| compound | space group | case | method | electron effective mass [m₀] |
|---|---|---|---|---|
| Co8P8Te5Se3 | P1 | -3% biaxial strain in the (001) plane | r²SCAN | 1.38 |
| triclinic Hg₂Zn₂Cd₂S₃Se₃ | P1, triclinic | ordering with P1 symmetry, 75% of pairs unlike | PBEsol | 0.04 |